Within r2SCAN on r2SCAN+rVV10 geometries, a surface F atom (bonded to Al; 0.1 Å below the adsorbate-free surface's top heavy atom; one of 5 alike) beside intact adsorbed HNMe2 on AlN(0001) with a 3:4 ratio of adsorbed F to top-layer Al (1.00 nm⁻² coverage) (remark: the slab has an unscreened polarization field; a bond of the surface opens) is found to have a ground-state partial charge on F from Bader analysis of -0.85 e, a Bader charge of F with the core hole (hole charge included) of -0.02 e and a peak-to-peak variation of the initial-state fluorine 1s shift among like atoms of 0.61 eV.

Within r2SCAN on r2SCAN+rVV10 geometries, a surface F atom (bonded to Al of the adsorbate; accepting an H bond from N; 1.5 Å above the adsorbate-free surface's top heavy atom) beside reacted AlEt3 (split into C4H10AlF (with F from the slab, on F) and C2H5 (on Si)) on (0001)-oriented β-Si3N4 with 6.0 F per nm² and 6.0 NH per nm² (0.67 nm⁻² coverage) (remark: other products may be lower) is found to have a ground-state partial charge on F from Bader analysis of -0.86 e and a Bader charge of F with the core hole (hole charge included) of -0.02 e.

An F atom (bonded to Ta; F-Ta 1.90 Å; one of 4 alike) of intact adsorbed TaF5 on Si(100)(2×1) with 0.5 ML OH and 0.5 ML H paired on each dimer, with OH confined to one side of the row (0.85 nm⁻² coverage) was studied in r2SCAN on r2SCAN+rVV10 geometries (remark: the surface is metastable, as it has a lower form), where its ground-state partial charge on F from Bader analysis equals -0.69 e, its Bader charge of F with the core hole (hole charge included) equals 0.03 e, its number of electrons gained by the adsorbate on core-hole formation from Bader analysis, which overestimates the charge transfer equals 0.09 and its peak-to-peak variation of the initial-state fluorine 1s shift among like atoms equals 0.14 eV.

An F atom (bonded to Ge of the surface; accepting an H bond from O) of reacted XeF2 (split into Xe (with no bond to the surface) and 2 × F (on Ge)) on Ge(100)(2×1) with 0.5 ML OH and 0.5 ML H paired on each dimer, with OH confined to one side of the row (0.78 nm⁻² coverage) was studied in r2SCAN on r2SCAN+rVV10 geometries (remark: other products may be lower), where its ground-state partial charge on F from Bader analysis equals -0.78 e, its Bader charge of F with the core hole (hole charge included) equals -0.04 e and its number of electrons gained by the adsorbate on core-hole formation from Bader analysis, which overestimates the charge transfer equals 0.25.

An F atom (bonded to Mo, and to Ga of the surface; F-Mo 2.11 Å, F-surface Ga 2.04 Å; one of 2 alike) of intact adsorbed MoF6 on pristine GaN (10-10) facet (1.01 nm⁻² coverage) was studied in r2SCAN on r2SCAN+rVV10 geometries, where its ground-state partial charge on F from Bader analysis equals -0.71 e, its Bader charge of F with the core hole (hole charge included) equals -0.03 e and its number of electrons gained by the adsorbate on core-hole formation from Bader analysis, which overestimates the charge transfer equals 0.26.

An F atom (in F5Mo; bonded to Mo, and to Cu of the surface; F-Mo 1.94 Å, F-surface Cu 2.14 Å; one of 2 alike) of the adsorbed product of the step MoF6 → MoF5* + F* on Cu(111) (clean surface) (1.14 nm⁻² coverage) was studied in r2SCAN on r2SCAN+rVV10 geometries (remark: may be in another magnetic state; the product may have lower forms), where its ground-state partial charge on F from Bader analysis equals -0.65 e, its Bader charge of F with the core hole (hole charge included) equals -0.03 e and its number of electrons gained by the adsorbate on core-hole formation from Bader analysis, which overestimates the charge transfer equals 0.74.

Within r2SCAN on r2SCAN+rVV10 geometries, a surface F atom (bonded to Hf; accepting an H bond from O; 1.5 Å below the adsorbate-free surface's top heavy atom) beside intact adsorbed acetic acid on amorphous HfO2 with 6.7 F atoms/nm² (0.84 nm⁻² coverage) (remark: one small patch, and a learned potential made the glass; the surface is metastable, as it has a lower form; at best metastable, as a reacted form is lower; a bond of the surface opens) is found to have a ground-state partial charge on F from Bader analysis of -0.76 e and a Bader charge of F with the core hole (hole charge included) of 0.01 e.

Within r2SCAN on r2SCAN+rVV10 geometries, a surface F atom (bonded to Zn; 2.4 Å below the adsorbate-free surface's top heavy atom) beside reacted SiCl4 (split into Cl3Si (on O) and Cl (on Zn)) on wurtzite ZnO(10-10) fluorinated to 11.9 F/nm² (0.75 nm⁻² coverage) (remark: the surface is metastable, as it has a lower form; other products may be lower) is found to have a ground-state partial charge on F from Bader analysis of -0.81 e and a Bader charge of F with the core hole (hole charge included) of -0.08 e.

A fluorine dopant on an oxygen site adjacent to a nitrogen dopant on an oxygen site in cubic yttria (space group #206) (charge 0, atom: F with 4 Y at 2.31 to 2.52 Å, 4 O at 2.88 to 2.99 Å and 1 N at 2.99 Å, part of the defect) was studied in DFT (r2SCAN), where its ground-state q_Bader(F) equals -0.87 e.

Within DFT (r2SCAN), an extra F atom in amorphous W64B20N16 (in one cell, at the most stable site, with nearby atoms W 2.12, W 2.25, W 2.39 Å away) (remark: a most stable site has a host atom moved to another place, and a lower one may have been missed; a learned potential made the glass) is found to have an atoms-in-molecules (AIM) net charge on the F atom of -0.80 e, a partial atomic volume Ω_F (rough estimate) of 5.0 Å^3 and a Δr_max over all host atoms (found for N) of 1.88 angstrom.

An F atom (bonded to Cl, and to Zr of the surface; one of 2 alike) of intact adsorbed ClF3 on clean (-111)-oriented monoclinic ZrO2 surface (0.75 nm⁻² coverage) was studied in r2SCAN on r2SCAN+rVV10 geometries (remark: at best metastable, as a reacted form is lower; less sure, as electrons probably drifted into a level that the hole pulls down), where its Bader charge of F with the core hole (hole charge included) equals 0.02 e and its number of electrons gained by the adsorbate on core-hole formation from Bader analysis, which overestimates the charge transfer equals 0.32.

F at a vacancy trap on the V sublattice of divanadium nitride (space group #162) (F coordinated by 3 V and 1 N) was studied in DFT (r2SCAN), where its QTAIM atomic charge q(F) equals -0.78 e and its QTAIM atomic basin volume of F equals 9.4 Å^3.

An added F atom (bonded to 2 Zr at 2.09 to 2.10 Å with an angle of 142°; 2.5 Å into the orthorhombic Hf0.5Zr0.5O2 from the electrode's outer plane that the polarization points towards) at interstitial F (2.5 Å into the orthorhombic Hf0.5Zr0.5O2 from the electrode's outer plane that the polarization points towards) in a stack of W(001)/Hf0.5Zr0.5O2 (orthorhombic)/W(001) + 6.0 O/nm² was studied in DFT (r2SCAN) (remark: one small model of the interface; the stack has a lower, rebuilt form; includes a wider rearrangement of the stack), where its Bader partial charge q of fluorine (ground state) equals -0.80 e and its number of electrons gained by the core-ionized atom in bands within ~1 eV of EF equals 0.00.

Within r2SCAN on r2SCAN+rVV10 geometries, an F atom (bonded to 4 La of the surface) of reacted MoF6 (split into F5MoO (with O from the slab, on La) and F (on La)) on clean hexagonal La2O3(0001) (0.83 nm⁻² coverage) (remark: other products may be lower; a little less sure, as it converged slowly) is found to have a Bader charge of F with the core hole (hole charge included) of -0.07 e and a number of electrons gained by the adsorbate on core-hole formation from Bader analysis, which overestimates the charge transfer of 0.26.

An F atom (bonded to 3 Co of the surface) of reacted CF2 (split into CF (on Co) and F (on Co)) on bare Co(0001) (coverage 1.19 per nm²) was studied in r2SCAN on r2SCAN+rVV10 geometries (remark: other products may be lower), where its ground-state partial charge on F from Bader analysis equals -0.70 e, its Bader charge of F with the core hole (hole charge included) equals -0.06 e and its number of electrons gained by the adsorbate on core-hole formation from Bader analysis, which overestimates the charge transfer equals 0.38.

An F atom (bonded to Ta of the surface) of reacted CH3F (split into CH3 (on Ta) and F (on Ta)) on distorted cubic TaN(100) without adsorbates (0.65 nm⁻² coverage) was studied in r2SCAN on r2SCAN+rVV10 geometries (remark: the thin slab distorts; the surface is metastable, as it has a lower form; other products may be lower), where its ground-state partial charge on F from Bader analysis equals -0.69 e, its Bader charge of F with the core hole (hole charge included) equals 0.00 e and its number of electrons gained by the adsorbate on core-hole formation from Bader analysis, which overestimates the charge transfer equals 0.35.